Simulation summary

With r2SCAN+rVV10, we obtain for LuPbBi (space group P4/nmm) a ΔHf of -0.4 eV/atom.

With r2SCAN+rVV10, we obtain for AgInTeS (space group I212121) a ΔHf of -0.4 eV/atom.